Computed values

| Formula | Symmetry | Method | Absorption cross section per particle volume (C_abs/V) for a small sphere immersed in water, 400 to 700 nm [μm²/μm³] | Absorption cross section per particle volume (C_abs/V) for a small sphere immersed in water, 700 to 1350 nm [μm²/μm³] |
|---|---|---|---|---|
| TaRuRh2 | P4/mmm, tetragonal | r2SCAN meta-GGA | 7.1 | 4.2 |
| V2CrNi | P4/mmm | r2SCAN meta-GGA | 8.4 | 4.6 |
| Pd3Au2Al4 | C2/m, monoclinic | r2SCAN meta-GGA | 25 | 2.8 |
| Ni3Pt | I4/mmm, tetragonal | r2SCAN meta-GGA | 13 | 3.3 |
| ZnTi6N4 | Cmcm, orthorhombic | r2SCAN meta-GGA | 17 | 5.2 |
| NH4AgBr3 | P-4m2, tetragonal | r2SCAN meta-GGA | 13 | 38 |
| Ca2AuGeSi2 | Fmmm | r2SCAN meta-GGA | 10 | 5.8 |
| Ho3Pt4 | R-3, rhombohedral | r2SCAN meta-GGA | 16 | 4.7 |
| NaCl-type tin selenide | - | r2SCAN+rVV10 | 8.3 | 2.1 |
| Hf2CoIn | C2/m, monoclinic | r2SCAN meta-GGA | 15 | 5.3 |
| La3Ni7Ru2 | R-3m | r2SCAN meta-GGA | 12 | 3.2 |
| La3Pd2CuIn3 | P-62m, hexagonal | r2SCAN meta-GGA | 18 | 5.0 |
| SrZn7Al5 | Imm2 | r2SCAN meta-GGA | 7.1 | 2.2 |
| Sr2CaMg2 | P4/mbm, tetragonal | r2SCAN meta-GGA | 79 | 3.8 |
| TiRh5 | Cmmm | r2SCAN meta-GGA | 7.3 | 2.4 |
| YAu2Al4Si | P4/nmm, tetragonal | r2SCAN meta-GGA | 12 | 6.0 |
| Th2Pt4BeSi3 | P-4m2 | r2SCAN meta-GGA | 16 | 7.1 |
| La2Ir3AgSn4 | P-4m2 | r2SCAN meta-GGA | 22 | 7.2 |
| TbB6 | Pm-3m | r2SCAN meta-GGA | 13 | 24 |
| La4Zn2N | C2/m, monoclinic | r2SCAN meta-GGA | 28 | 5.1 |
| Ce2EuS2F4 | I4/mmm | r2SCAN meta-GGA | 1.8 | 2.2 |
| MgHfPd | P4/nmm, tetragonal | r2SCAN meta-GGA | 14 | 6.9 |
| LaRhIr2Al4 | R-3m | r2SCAN meta-GGA | 18 | 6.4 |
| OsBe4Si | F-43m, cubic | r2SCAN meta-GGA | 5.1 | 0.96 |
| SrCu4Ga6 | P-6m2, hexagonal | r2SCAN meta-GGA | 11 | 2.8 |
| Y6IrSe5 | C2/m, monoclinic | r2SCAN meta-GGA | 14 | 9.8 |
| La5SnSe4 | I4/m | r2SCAN+rVV10 | 20 | 17 |
| ScFe6Sn6 | P6/mmm, hexagonal | r2SCAN meta-GGA | 11 | 4.3 |
| Ca2PtGa7 | P-4m2, tetragonal | r2SCAN meta-GGA | 11 | 5.3 |
| Mg2Au6Sn | C2/m | r2SCAN meta-GGA | 16 | 2.5 |
| Ca3Au4Ga4 | Immm, orthorhombic | r2SCAN meta-GGA | 37 | 4.0 |
| MgPd15Bi4 | P4/mmm | r2SCAN meta-GGA | 12 | 3.5 |